crystal	system	theory	remark	result
a-Ga$_{2}$O$_{3}$	Ga atom (bonded to 4 O; 3.85 Å from the defect) at an O vacancy (charge 0; the missing O was bonded to 4 Ga; nearest metals Ga at 2.0 Å, Ga at 2.1 Å, Ga at 2.3 Å, Ga at 2.3 Å and Ga at 3.1 Å)	LAK on r2SCAN geometries	such values missed their lab check; a learned potential made the glass	C_Q (e²qQ/h) of ⁷¹Ga 18.9 MHz
F_i in a-Ga-Zn-O (Ga:Zn = 1:1)	averaged over sites, E$_{F}$ = CBM, ½F$_{2}$ reference	HSE06 hybrid DFT	a learned potential made the glass; not checked against measurements	energy of formation for charge state -1 -3.65 eV
scission of surface-bound Rh(CH$_{3}$)(CO)$_{2}$ into surface-bound Rh(CO)$_{2}$ and CH$_{3}$ on Rh(100)	-	r2SCAN+rVV10//rev-vdW-DF2	the same calculation in rev-vdW-DF2 missed its lab check	forward barrier E$_{a}$,fwd, referenced to the adsorbed reactant 0.04 eV
(Al, W)-codoped t-HfO$_{2}$ (P42/nmc) with dopants on 6.25% and 3.12% of cation sites, respectively	fully relaxed, single Hf$_{29}$Al$_{2}$WO$_{64}$ SQS	HSE06 on r2SCAN+rVV10 geometries	the same calculation in r2SCAN+rVV10 missed its lab check; the tetragonal cell is distorted, and is tetragonal only on average	E − E_Pca2_1 9.9 meV per formula unit
AlN:Zn,Ti (8.33 and 8.33 cat%, respectively), layered hexagonal structure with the layers fixed flat	in-plane lattice fixed to that of wurtzite (0001) at -1% biaxial strain, one Al$_{40}$Zn$_{4}$Ti$_{4}$N$_{48}$ special quasirandom structure	DFT-LDA	not checked against measurements	ΔE relative to the wurtzite film 400.1 meV per formula unit
OH* on Si-precovered Ni-terminated δ-Ni$_{2}$Si(100) (cell axes ordered b < a < c, 15.3 Si per nm²)	A = 1.05 nm²	optB88-vdW//rev-vdW-DF2	the same calculation in rev-vdW-DF2 missed its lab check on clean surfaces	formation energy (reference species: H$_{2}$O(g), H$_{2}$(g)) -1.19 eV; change in E$_{ads}$ with respect to the pristine surface (positive = less strongly bound) -0.49 eV
the gas-phase protolysis SiHCl2I + HI → SiHClI2 + HCl	-	CCSD(T)//ωB97X-D3(BJ)	-	heat of reaction ΔH at 298 K 14.6 kJ/mol
NH$_{2}$/NH$_{3}$-terminated GaN(0001) (3:1, one ligand on every top Ga) after HF adsorption at 1.0 nm⁻²	cell area 1.05 nm²	r2SCAN+rVV10	the polar slab has an unscreened field	mean QTAIM (Bader) atomic charge in the starting surface, surface Ga subsequently bonded to 1 added F 1.69 e; q_Ga from Bader analysis, averaged over surface Ga with 1 bonded added F, after modification 1.76 e; mean interatomic distance, prior to modification, along the Ga–N back bonds that stay intact, for surface Ga binding 1 added F 1.948 angstrom; average length of the unbroken Ga–N back bonds after surface modification, for surface Ga atoms with 1 added F attached 1.918 angstrom
cubic aluminum arsenide	$\mathrm{V_{Al}}$, overall spin moment 1 μB when the defect charge is -2, 0 μB when it is -3	DD-r2SCAN	such values missed their lab check	photon energy of vertical emission on electron capture at charge -2, if radiative 0.48 eV; vertical absorption energy for exciting an electron from the defect at charge -3 to the conduction band 1.14 eV; E$_{em}$^vert (h⁺ capture, initial q = -3) 1.20 eV; vertical optical ionization energy, hole to the valence band, initial charge state -2 1.86 eV
an interstitial N2 molecule in amorphous In-Ga oxide (In:Ga = 1:1)	mean over sites beside voids	r2SCAN meta-GGA	a learned potential made the glass; not checked against measurements; a lower hop is often missed; one hop doesn't show how mobile it is	lowest activation barrier ΔE‡ for single-step N$_{2}$ migration (charge 0) 2.06 eV
tungsten adatom on titanium (0001)	-	DFT (PBEsol)	the program warned about an electronic state; functionals disagree on its spin	place-exchange energy with a surface atom -1.517 eV
gaseous NbCl5(NCMe)	name: (acetonitrile)pentachloroniobium	binary-encounter-Bethe (BEB) theory on Hartree-Fock orbitals with an ωB97M-V threshold	not checked against measurements	⟨σ$_{ion}$ v⟩ for Maxwellian electrons at kT_e = 2 eV 3.9e-16 m³/s; ⟨σ$_{ion}$ v⟩ for Maxwellian electrons at kT_e = 3 eV 3.9e-15 m³/s; ⟨σ$_{ion}$ v⟩ for Maxwellian electrons at kT_e = 5 eV 2.9e-14 m³/s; ⟨σ$_{ion}$ v⟩ for Maxwellian electrons at kT_e = 10 eV 1.6e-13 m³/s
amorphous Ga-Zn oxide (Ga:Zn = 1:5)	H atom (neighbours Zn at 1.64 Å (which has 3 O), Zn at 1.70 Å (3 O); nearest O at 2.56 and 2.58 Å) at interstitial H (charge -1; as H on metal; nearest metals Zn at 1.6 Å, Zn at 1.7 Å, Zn at 2.4 Å, Zn at 2.4 Å and Zn at 3.0 Å)	LAK on r2SCAN geometries	such values missed their lab check, which had only other elements; a learned potential made the glass; usually not the lowest form at this charge	²H quadrupole coupling constant C_Q -0.050 MHz; electric-field-gradient (EFG) asymmetry η 0.80
wurtzite polymorph of AlN with As substituting for 4.17 of every 100 anions	unstressed, Al$_{48}$N$_{46}$As$_{2}$ simulation cell, collective (uniform) polarization switching through a layered hexagonal intermediate structure	r2SCAN+rVV10	-	V$_{TS}$ per cation 20.40 Å^3; c/a (TS) 1.281; calculated bandgap (at the transition state) 2.9 eV
Si(100)-2×1 surface saturated with H–Si–Si–OH dimers, all oriented the same way within a row	C atom (in a molecule with no bond to the surface; bonded to 3 H and C) of intact adsorbed BuNH2, 0.85 nm⁻² coverage	PBEsol ΔSCF on r2SCAN+rVV10 geometries	the surface is metastable, as it has a lower form	E$_{B}$(C 1s) (adsorbate-free surface E$_{vac}$ = 0, calibrated to one experimental line) 289.46 eV
clean InP(111)A-2×2	reaction H2O(g) → OH* + H* (dissociative adsorption; OH goes to the In atom and H to the P atom) at two bonded surface atoms (bare In and bare P), 1.80 nm² cell	transition-state theory on r2SCAN+rVV10	this method missed its lab check on barriers	lg(r/s⁻¹) per free surface site, gas → TS, 1 Torr, 400 °C -0.8; lg(r/s⁻¹) per free surface site, gas → TS, 1 Torr, 550 °C -0.1; lg(r/s⁻¹) per free surface site, gas → TS, 1 Torr, 700 °C 0.4; base-10 logarithm of the rate constant (s⁻¹) at 400 °C, with the adsorbed state as the initial state 5.0; base-10 logarithm of the rate constant (s⁻¹) at 550 °C, with the adsorbed state as the initial state 6.3; base-10 logarithm of the rate constant (s⁻¹) at 700 °C, with the adsorbed state as the initial state 7.2